HSE06 (relaxed in HSE06) gives one N atom replacing one O atom in a-InGaZnO4 at a reduced density of 5.24 g/cm³ (O site, d(Ga–O) = 1.82, 1.89 Å and d(Zn–O) = 2.03 Å in the defect-free cell) (remark: a learned potential made the glass; not checked against measurements, and a related check on crystals missed; one site in one model) an incorporation energy of ½N2 into the O vacancy (initial charge 0, final charge -1, Fermi energy at the CBM, negative if exothermic) of -0.25 eV and an incorporation energy of ½N2 into the O vacancy (initial charge +2, final charge -1, Fermi energy at the CBM, negative if exothermic) of 0.13 eV.
HSE06 on r2SCAN+rVV10 geometries gives polar orthorhombic (Pca21) ZrO2 with Sc on 6.25% of the cation sites and compensating vacancies on 1.56% of the O sites ((111) film at 0% biaxial strain, one quasi-random Zr30Sc2O63 cell) (remark: not checked against measurements) a calculated VBM–CBM gap (counting any defect levels) of 4.9 eV.
transition-state theory on ωB97M-V//r2SCAN+rVV10 predicts that bis(cyclopentadienyl)dihydridomolybdenum adsorbed on a full inhibitor layer of bis(dimethylamino)dimethylsilane (bound by SiMe2(NMe2)2 + H* → SiC4H12N* + C2H7N; 1.8 per nm²) on amorphous Al2O3 with 7.2 OH/nm² (1.11 nm² surface unit cell) (remark: not checked against measurements; one patch of a glass that a learned potential made; the slab has a lower form; with estimated vibrations) has an Arrhenius activation energy of molecular desorption at 250 °C of 0.58 eV, a log10 of the molecular desorption rate constant in s⁻¹ at 150 °C of 10.2, a log10 of the molecular desorption rate constant in s⁻¹ at 250 °C of 11.5 and a log10 of the molecular desorption rate constant in s⁻¹ at 350 °C of 12.4.
ωB97X-D3(BJ) predicts that gaseous Ru(CO)3(py)⁺ (doublet, cation of: tricarbonyl(pyridine)ruthenium) has an E_ZPE of 3.193 eV.
r2SCAN+rVV10 predicts that a slab model of the orthorhombic Pca21 HfO2 (011) surface (free-standing, 16 cation layers) (polar c axis, bare surfaces, positive and negative faces defined by the polarization before relaxation) (remark: not checked against measurements; the film left that phase as it relaxed, and what it became depends on the search; the phase may yet survive in DFT; a lower form may have been missed) has a ⟨d_bond⟩ in cation layer 13 from the P+ face of 2.118 Å, a ⟨d_bond⟩ in cation layer 14 from the P+ face of 2.109 Å, a ⟨d_bond⟩ in cation layer 15 from the P+ face of 2.128 Å and a ⟨d_bond⟩ in cation layer 16 from the P+ face of 2.104 Å.
DFT (r2SCAN) gives a Ti atom (bonded to 2 O at 1.88 to 2.03 Å and 5 N at 2.11 to 2.56 Å; bonded to the added O; 0.4 Å outside the electrode's outer plane) at interstitial O (1.7 Å into the monoclinic HfO2(010) from the electrode's outer plane) in a stack of TiN(001)/monoclinic HfO2(010)/TiN(001) capacitor with excess oxygen (3.7 atoms/nm²) (remark: one small model of the interface; includes a wider rearrangement of the stack) a ground-state atoms-in-molecules (AIM) charge on Ti of 2.12 e.
rev-vdW-DF2 predicts that SiH/Ni(111) (0.85 nm² surface supercell) (remark: lies above a mixture of thinner and denser layers in rev-vdW-DF2) has a work function at a coverage of 10.6 per nm² of 4.28 eV and a mean atoms-in-molecules (Bader) net charge per adsorbate at 10.6 per square nanometre of 0.41 e.
HSE06-D3(BJ)//r2SCAN+rVV10 gives the reaction [C2H5O]* + Ru(EtCp)2 → EtCp* + [C2H5O]Ru(EtCp) (Ru(EtCp)2 = bis(ethylcyclopentadienyl)ruthenium) at a full inhibitor layer of ethanol (bound by EtOH + OH* → C2H5O* + H2O; 4.7 per nm²) on amorphous Ta2O5 with 4.7 OH per nm² (1.27 nm² cell) (remark: not checked against measurements; from a constrained structure, not a true saddle; one patch of a glass that a learned potential made; the products lie above the transition state; the slab has a lower form) an apparent activation energy relative to the separated reactants of 2.21 eV.